Computed values

PBE predicts that HfTi3Ge4Si4 (space group C2) has a density of states within about 0.4 eV of the Fermi energy of 0.362 states/eV per atom.
LDA gives MoNb3O8 (space group #65) a density of states within about 0.4 eV of the Fermi energy of 0.493 states/eV per atom and a largest single-site spin moment (m_max) of 0.000 Bohr magnetons.
PBE gives Ni4GeSi (space group #59) (uniaxially strained by -1.6% along [010]) a density of states within about 0.4 eV of the Fermi energy of 0.543 states/eV per atom, a total energy per atom referenced to zero strain of 2.452 meV/atom and a uniaxial stress (tension positive) of -4.490 GPa.
optB88-vdW gives Bi2Y2SbCl (space group #156) a density of states within about 0.4 eV of the Fermi energy of 0.712 states/eV per atom.
PBEsol gives Nb3Ta3C2N4 (space group #8) (pressurized to 2.5 GPa) a density of states within about 0.4 eV of the Fermi energy of 0.332 states/eV per atom.
PBE predicts that ZrNbTaHfO8 (space group #35) (uniaxially strained by +1% along [100]) (remark: doubtful) has a density of states within about 0.4 eV of the Fermi energy of 0.502 states/eV per atom.
optB88-vdW gives NbSn3S5Se3 (space group #156) a density of states within about 0.4 eV of the Fermi energy of 0.487 states/eV per atom.
WC gives Fe3C2Ge (space group #194) (fixed Ti3C2Ge cell) a density of states within about 0.4 eV of the Fermi energy of 0.850 states/eV per atom, a spin polarization near the Fermi level of -31.74 % and a largest single-site spin moment (m_max) of 1.697 Bohr magnetons.
PBEsol gives Ta4Co6RuCu (space group Cm) a density of states within about 0.4 eV of the Fermi energy of 1.283 states/eV per atom, a spin polarization near the Fermi level of -6.42 % and a largest single-site spin moment (m_max) of 0.790 Bohr magnetons.
PBEsol gives IrAl5Cu (space group P-6m2) a density of states within about 0.4 eV of the Fermi energy of 0.405 states/eV per atom.
PBE+D3(BJ) predicts that MoTaSe3Te (space group #156) has a density of states within about 0.4 eV of the Fermi energy of 0.404 states/eV per atom, a spin polarization near the Fermi level of -3.02 % and a largest single-site spin moment (m_max) of 0.255 Bohr magnetons.
PBE gives Nb5HfN6 (space group #12) (+1.5% [100] uniaxial strain, lateral dimensions fixed) a density of states within about 0.4 eV of the Fermi energy of 0.378 states/eV per atom, a total energy per atom referenced to zero strain of 3.628 meV/atom and a uniaxial stress (tension positive) of 6.815 GPa.
PBEsol predicts that Zr2CN (space group #62) has a density of states within about 0.4 eV of the Fermi energy of 0.341 states/eV per atom and a total-energy difference E − E(ordered Pm) of 9.208 meV/atom.
LDA gives VTaO5 (space group #65) a density of states within about 0.4 eV of the Fermi energy of 0.169 states/eV per atom.
LDA predicts that ZnCd3Pb2Se6 (space group #123) (pressurized to 2 GPa) has a density of states within about 0.4 eV of the Fermi energy of 0.219 states/eV per atom.
PBE gives Pt6MgCaO8 (space group #200) (under biaxial strain of +1% in the (110) plane) (remark: doubtful) a density of states within about 0.4 eV of the Fermi energy of 0.224 states/eV per atom.